According to r2SCAN, Y5Sc3Se8 (yttrium scandium selenide) (space group No. 166) has a minimum Sc–Se interatomic distance of 2.77 Å and a minimum Y–Se interatomic distance of 2.83 Å.
At the r2SCAN level, the Ti-Fe-Rh-Zn compound TiFeRh4Zn2 (space group No. 123) shows a principal EFG component Vzz at the Rh site of -2.12 ×10²¹ V/m² and an EFG asymmetry parameter η at the Rh site of 0.79.
At the HSE06 level, Fe2P3Se (space group No. 6) shows a computed E_gap of 0.0 eV.
According to r²SCAN+rVV10, Fr4ZnP2 (francium zinc phosphide) (space group No. 166) has an atomic volume of 44 Å3/atom.
According to r²SCAN+rVV10, Sr4Te2SeS (space group No. 10) has a minimum Sr–S interatomic distance of 3.10 Å, a minimum Sr–Se interatomic distance of 3.13 Å and a minimum Sr–Te interatomic distance of 3.27 Å.
According to r2SCAN, the Ba-Mg-Ag compound BaMgAg2 (space group No. 166) has an optical absorption per unit volume of a small spherical particle in water between 400 and 700 nm of 41 μm²/μm³ and an optical absorption per unit volume of a small spherical particle in water between 700 and 1350 nm of 5.8 μm²/μm³.
At the r²SCAN+rVV10 shifted to the HSE06 gap level, SbSeI (space group No. 62) shows a refractive index along the a axis at 589 nm of 3.43, a refractive index along the b axis at 589 nm of 4.39 and an index of refraction along c at a wavelength of 589 nm of 4.25.
According to r2SCAN, Mn4GaAlC2 (manganese gallium aluminum carbide) (space group No. 187) has a CIELAB lightness L* of 79, a CIELAB a* of -4, a b* of 8 and a C* value in CIELAB color space of 8.